First-principles data

r2SCAN gives Li4BaP2 (R-3m, #166) a reciprocal of the direction-averaged inverse hole effective mass of 0.529 mₑ. r2SCAN predicts that Ti2MoPd (P4/mmm, #123) has an enthalpy of formation of -0.44 eV atom⁻¹. SG4 predicts that Pb4CdSTe4 (R-3m, #166) (at 2 GPa) has a calculated energy gap of 0.29 eV. LDA gives BiSeBr (P63mc) a cell volume per atom of 29.6 Å^3/atom. PBEsol predicts that LiTaIrAl (F-43m) (at 4 GPa) has a cell volume per atom of 13.9 Å^3/atom. r2SCAN predicts that Na2ScGaS4 (I-4) has a cell volume per atom of 24.8 Å^3/atom. PBEsol predicts that Si5C3 (I-42m, #121) (uniaxial strain ε = +1.5% along [001]) (remark: doubtful: the gap is so narrow that the bands may be crossed or inverted) has a calculated minimum direct band gap of 0.104 eV. PET-OMat-S (machine-learned potential) predicts that KLi2SbSe4 (I-42m, #121) has an isotropic shear modulus μ (Hill approximation) of 9.31 GPa, an E_VRH of 24.20 GPa, an elastic stiffness c11 of 40.02 GPa, an elastic stiffness c12 of 20.01 GPa, an elastic stiffness c13 of 15.39 GPa and an elastic stiffness c33 of 18.56 GPa. PBEsol gives Ta2NbV2N5 (P3m1, #156) a cell volume per atom of 9.8 Å^3/atom. PBEsol predicts that Au2Cu3AgIn2 (C222, #21) has a mass density of 12.11 g/cm3, a mean nearest-neighbor separation of 2.773 Å, a lattice constant a of 5.612 Å, a length of lattice vector b of 7.990 Å, a c lattice constant of 5.637 Å and a Cu-site bond length averaged over the 12 nearest neighbours of 2.813 Å. RS-DDH gives MgSc2GeN4 (I-42m, #121) (at the lattice parameters of MgSc2SiN4) a calculated energy gap of 4.37 eV. PBEsol gives Nb6Pt3CuNi2 (C2/m) (at 10 GPa) (remark: without LO-TO splitting) a top zone-centre optical mode of 290 1/cm. r²SCAN+rVV10 gives Hf2SnS3Te3 (P3m1) an elastic stiffness c33 of 34.21 GPa, an elastic stiffness c44 of 8.04 GPa and a ν_VRH of 0.260. MACE-MPA-0 (machine-learned potential) gives Ca3Mg2Cu2P4 (P-3m1, #164) a cell volume per atom of 19.8 Å^3/atom. optB88-vdW gives CdGaSbTe (R3m, #160) ((0001) plane strained biaxially by +2.25%) an elastic strain energy of 7.774 meV per atom and an average in-plane normal stress (+ tensile, − compressive) of 1.491 GPa. r²SCAN-L gives PdIn2 (P4/mmm, #123) a DOS within ~0.2 eV of E_F of 0.381 states/eV per atom and a ⟨v_F⟩ of 9.823 10⁵ m/s. r2SCAN predicts that ordered Mo0.75W0.25O3 (Cm, #8) (at 6 GPa) (remark: without LO-TO splitting) has a top zone-centre optical mode of 1065 1/cm. HSE06 gives NiMgZn5 (P4/mmm, #123) (remark: doubtful: it includes the strain energy of another functional's geometry) an enthalpy of formation of -0.02 eV atom⁻¹. PBEsol0+SOC gives CaCdO2 (P3121) a cell volume per atom of 15.7 Å^3/atom. HISS predicts that Ag2P (Fm-3m) has a cell volume per atom of 18.5 Å^3/atom. PBEsol gives CsRbCdSnCl6 (R3, #146) a m_e* of 0.35 mₑ. PET-MAD-S 1.6 (machine-learned potential) gives Nb5Pt (C2/m) an isotropic shear modulus μ (Hill approximation) of 46.08 GPa, an E_VRH of 125.5 GPa, a ν_VRH of 0.362, a longitudinal sound velocity v_l (polycrystalline) of 4.528 km s⁻¹, a transverse elastic wave velocity in the polycrystal of 2.108 km s⁻¹ and a θ_D from the mean sound velocity of 271.7 K. PBEsol predicts that Hf2TiTaN (P4/mmm, #123) has a lattice constant a of 4.445 Å, a c lattice constant of 4.067 Å, a mass density of 12.39 g/cm3 and a mean nearest-neighbor separation of 2.305 Å. r2SCAN predicts that SrZrSi2O7 (C2, #5) has a static dielectric constant ε_0 of 11.5.